{"formula": "NiGaF5", "sg": "Immm", "xc": "r2SCAN+U", "density [g/cm³]": 4.32, "ΔE vs. competing phases [meV per atom]": 93}
{"formula": "GeSi2N4", "sg": "Pnma", "xc": "r²SCAN", "E_form [eV atom⁻¹]": -0.81}